ordered Mg0.5Zn0.5Se (#115) (1 GPa) was studied in HSE06, where its calculated energy gap equals 3.00 eV.
Within r2SCAN, W6B3C (#38) is found to have a lowest zone-center optical phonon frequency (negative if imaginary) of 73.60 cm-1.
Within rVV10, Mo2SSeTe2 (R3m) (+1.2% biaxial strain in the (0001) plane) is found to have a mean atomic volume of 23.2 Å³ per atom.
CuHg2InSe4 (I-4) was studied in r2SCAN (remark: without LO-TO splitting), where its highest phonon wavenumber at q = 0 (without LO–TO splitting) equals 209 cm-1.
Within HSE06, La2AuAl7 (#115) is found to have a density of states N(E) averaged over approximately E_F ± 0.2 eV of 0.219 states/eV per atom.
Within LDA, RhCuAl4 (#124) is found to have a density of states N(E) averaged over approximately E_F ± 0.4 eV of 0.398 states/eV per atom.
K2CaIBr3 (#8) was studied in SevenNet-l3i5+D3(BJ) (machine-learned potential), where its K_0 equals 18 GPa.
Ga2Al2BP5 (R3m) was studied in HSEsol, where its calculated minimum vertical band gap equals 1.612 eV.
Within SOGGA11, ordered CsSnP0.5Sb0.5 (#156) is found to have an E_f of -0.12 eV per atom.
Within PBEsol, SiSe2O6 (#14) is found to have a hole effective mass (harmonic mean over directions) of 3.177 mₑ, a Voigt–Reuss–Hill shear modulus of 34.12 GPa, a polycrystalline Young's modulus (Hill) of 82.69 GPa, a maximum zone-centre phonon frequency ω_max of the modelled cell of 847.5 cm-1, a Poisson's ratio (Voigt–Reuss–Hill average) of 0.212 and a polycrystalline longitudinal sound velocity of 4.816 km s⁻¹.
MoO3-II (P21/m) (+1.5% biaxial strain in the (001) plane) was studied in rVV10, where its strain-induced change in total energy equals 3.520 meV per atom and its ⟨σ_∥⟩ (tension positive) equals 2.839 GPa.
Within r2SCAN, Mn2FeSn3 (Cmmm) (remark: doubtful) is found to have a mean atomic volume of 19.5 Å³ per atom.